With HSE06, we obtain for Hf4As8O27 (space group P21) a theoretical direct band gap of 4.62 eV and a theoretical band-gap energy (incl. SOC) of 4.59 eV. With r²SCAN, we obtain for Sc4Zr2Ti3Al19 (space group P4/mmm) a crystallographic density D_x of 3.54 g/cm^3, an energy relative to the most stable decomposition products of 66 meV atom⁻¹, a cohesion energy of 4.38 eV atom⁻¹ and a N(E_F) of 0.36 per eV per atom. With r²SCAN, we obtain for Ba4Nb2O9 (space group P63/m) a clamped-ion permittivity ε_∞ computed with the r2SCAN functional of 3.76. With r²SCAN, we obtain for HfTaV2ReOs (space group Cm) a volume of 15.9 Å³/atom. With r2SCAN+rVV10, we obtain for Co2PdTa4Se12 (space group C2/m) a sliding barrier ΔE_slide of 3.58 meV/Å^2 and an energy barrier for interlayer sliding at the more resistant gap if two exist of 3.58 meV/Å^2. With r²SCAN, we obtain for MgTcSi62 (space group R3m) a crystallographic density D_x of 2.42 g/cm^3, an energy relative to the most stable decomposition products of 86 meV atom⁻¹ and a cohesion energy of 4.59 eV atom⁻¹. Calculations on Ag12GaIr11S24 (space group P-3m1) with r2SCANh yield a volume of 19.6 Å³/atom. Calculations on Rb4P2S6 (space group P21/c) with r2SCAN+rVV10 yield an energy of the self-trapped hole level above the valence band maximum of 1.23 eV and a hole self-trapping energy of 0.38 eV. Calculations on MgC2 (space group P42/mnm) with r²SCAN yield a crystal elongation from the Wulff construction of 1, a flatness of the equilibrium crystal shape of 1.78, a Wulff area fraction of the main facet family of 47 %, a weighted surface energy γ̄ (Wulff shape) of 0.61 J/m^2, an E_form (5 nm NP) of 0.381 eV atom⁻¹ and a sphericity Ψ of the equilibrium particle shape of 0.82. With r2SCAN, at 300 K with vibrations, we obtain for Ba24Zr3RuO31S (space group P4mm) a V(300 K) from r2SCAN with phonon contributions of 21.22 Å³/atom. With r²SCAN, we obtain for a V_N[0] center in ScHf8Zr12Nb6N27 (space group Fm-3m) (μ_N at the N-rich limit) a defect formation energy of 0.34 eV. Calculations on the (10-3) surface of Ra6AgS5 (space group P21/m) with r2SCAN+rVV10 yield a work function φ of 2.07 eV.